Computed values

Q: What does HSE06 ΔSCF on r2SCAN+rVV10 geometries give for a surface Hf atom (bonded to 6 O, and to Cl of the adsorbate; 1.2 Å below the adsorbate-free surface's top heavy atom; one of 5 alike) beside reacted Si2Cl6 (split into Cl4Si2 (on Hf and O) and 2 × Cl (on Hf)) on clean monoclinic HfO2(-111) slab (coverage 0.76 per nm²) (remark: its lab check passed, but had no case like this; other products may be lower; less sure for a transition metal in a compound)?
A: The binding energy offset of the hafnium 4f7/2 photoemission peak from the substrate's own peak is 0.17 eV.